Simulation summary

[DFT (PBEsol)] WMoPt₄ (P4/mmm, no. 123): DOS within ~0.2 eV of EF = 0.656 states/eV per atom, GH = 128.8 GPa, Hill Young's modulus EH = 336.5 GPa, elastic stiffness c11 = 532.1 GPa, elastic stiffness c12 = 121.4 GPa, elastic stiffness c13 = 211.6 GPa
[r2SCAN+SOC] La₃Ru₂Cu₄ (C2/m, no. 12), (110) face, d_slab = 7.8 Å: DOS within ~0.2 eV of EF = 0.409 states/eV per atom
[vdW-DF-cx] TiVC (I4₁md, no. 109), (110) face, d_slab = 4.3 Å: DOS within ~0.2 eV of EF = 0.720 states/eV per atom
[r2SCAN+SOC] YTaN2 (Pnma), (010) surface, 8.0 Å film: DOS within ~0.2 eV of EF = 0.356 states/eV per atom
[hybrid DFT (HSE06)] VGa₂Al₈ (P1̄, no. 2), (001) face, d_slab = 6.9 Å: DOS within ~0.2 eV of EF = 0.367 states/eV per atom
[MS-PBEl] BaAsF (Cmcm, no. 63), (110) face, d_slab = 8.5 Å (remark: doubtful): DOS within ~0.2 eV of EF = 0.308 states/eV per atom
[hybrid DFT (HSE06)] PdCu4 (C2/m), (010) surface, 7.3 Å film: DOS within ~0.2 eV of EF = 0.211 states/eV per atom
[r2SCAN+SOC] ScAu₂Zn₂Ga (P3̄m1, no. 164), (101̄0) face, d_slab = 11.6 Å: DOS within ~0.2 eV of EF = 0.378 states/eV per atom
[DFT (PBEsol)] IrCo₃Ni₂ (P3m1, no. 156): DOS within ~0.2 eV of EF = 1.218 states/eV per atom, near-EF spin polarization = -37.29 %, GH = 119.0 GPa, Hill Young's modulus EH = 307.9 GPa, elastic stiffness c11 = 441.9 GPa, elastic stiffness c12 = 185.6 GPa
[hybrid DFT (HSE06)] CoNiCu₂ (R3m, no. 160), (112̄0) face, d_slab = 3.7 Å: DOS within ~0.2 eV of EF = 0.255 states/eV per atom, near-EF spin polarization = 1.53 %, largest atomic spin magnetic moment = 2.171 Bohr magnetons
[DFT (r2SCAN)] HfZr₂Ga₂ (P4/mbm, no. 127), (100) face, d_slab = 3.6 Å: DOS within ~0.2 eV of EF = 1.661 states/eV per atom
[DFT (PBEsol)] Ta₅Mn₄Fe (P4/mmm, no. 123), (110) face, d_slab = 4.3 Å: DOS within ~0.2 eV of EF = 1.335 states/eV per atom, largest atomic spin magnetic moment = 1.255 Bohr magnetons